Simulation summary

PBEsol predicts that SiGe3O8 (C2, monoclinic) (-2% [010] uniaxial strain) has a cell volume per atom of 14.5 Å³/atom. PET-OMAD-S+D3(BJ) (machine-learned potential) gives MgZrTa2O8 (Cm, monoclinic) (+2% biaxial strain parallel to (001)) a cell volume per atom of 12.6 Å³/atom. MACE-MPA-0+D3(BJ) (machine-learned potential) gives HgSiO3 (C2/m, monoclinic) a cell volume per atom of 13.0 Å³/atom. PBEsol predicts that InGaBN3 (Cm, monoclinic) has a cell volume per atom of 10.4 Å³/atom.